r2SCAN+U gives triclinic CrTiO4(SO4) [P1] a theoretical minimum vertical gap between the valence and conduction bands of 2.06 eV.
r2SCAN+rVV10 predicts that tetragonal silver copper niobium selenide (AgCu2NbSe4) [P-42m] has a G of 19 GPa and a Young's modulus E of 48 GPa.
r2SCAN+rVV10 predicts that Cd4Te2SeS [I-42m] has a magnetic moment per atom of 0.0 μB per atom.
r2SCAN+rVV10 gives orthorhombic scandium indium telluride (ScInTe3) [Cmc2_1] a static ε_r of 15.
r2SCAN+rVV10 gives Ag3SbTe3 [R-3] a magnetic moment per atom of 0.0 μB per atom.
r2SCAN+rVV10, from the optical spectrum predicts that rock-salt HgTe [Fm-3m] has a plasma frequency ω_p of the free electrons of 6.38 eV.
HSE06 predicts that Sc2Ge2O7 [P21/c] has a theoretical minimum vertical gap between the valence and conduction bands of 6.12 eV.
r²SCAN gives hexagonal intermetallic Hf2ReMn3 [P6_3/mmc] a magnetic moment per atom of 0.0 μB per atom.
r²SCAN gives monoclinic NaZn(SO4)F [C2/c] a B_0 of 71 GPa.
r²SCAN gives cubic terbium indium carbide (Tb3InC) [Pm-3m] an atomic volume of 24 Å^3/atom.
GGA-PBEsol gives orthorhombic Li2GeO3 [Cmc2_1] (temperature: 300) a κ_lat,c (300 K, BTE, PBEsol) of 15.37 W/(m K).
HSE06 predicts that tetragonal GeTe2 [I-42d] has a theoretical minimum vertical gap between the valence and conduction bands of 1.59 eV and a theoretical E_gap with SO coupling of 0.58 eV. In experiments on GeTe2 (amorphous), the optical gap is 0.85 eV (film, as-deposited by vacuum evaporation, Tauc plot).